First-principles data

Compound, Symmetry, Theory, D_calc [g/cm^3], Decomposition energy (negative if stable) [meV per atom], E_coh [eV/atom], Density of states at the Fermi level [per eV per atom]
ThZr3Sb, #63, r²SCAN+rVV10, 8.00, 58, 5.85, 0.97